{"formula": "hydroxylated monoclinic HfO2(-111) surface (2.3 terminal OH/nm², 2.3 bridging OH/nm²)", "case": "surface Hf atom (bonded to 6 O, and to O of the adsorbate; 1.6 Å below the adsorbate-free surface's top heavy atom) beside the adsorbed product of the step O-H* + O-AlMe(OiPr)* → (O)2Al(OiPr)* + CH4 (earlier: AlMe2(OiPr) monomer binds at O-H and loses Me as CH4), adsorbed at an areal density of 0.76/nm²", "xc": "PBEsol ΔSCF on r2SCAN+rVV10 geometries", "remark": "its lab check passed, but had no case like this; its calibration, in a metal, may not carry over; the product may have lower forms; less sure for a transition metal in a compound", "binding energy Eb of the hafnium 4f7/2 level with respect to the vacuum level of the surface without adsorbates (calibrated to one measured line) [eV]": 21.20}